Calculated properties

compound & method & remark & ΔE of reaction with adsorbates at infinite separation [eV] \\
\hline
reaction [CH3][N]1[SiH]2[N]([CH3])[C]12[CH3]* → cyclo[C(CH3)N(CH3)SiHN(CH3)]* on Ir(111) & optB88-vdW//rev-vdW-DF2 & not checked against measurements; a pose with a barely broken bond is lower & -0.59 \\
the reaction Mo(EtCp)2* → Mo(cyclo[C(CHCH3)CHCHCHCH])(EtCp)* + H* on Mo(110) & optB88-vdW//rev-vdW-DF2 & this method puts whole depositions too far uphill & -0.51 \\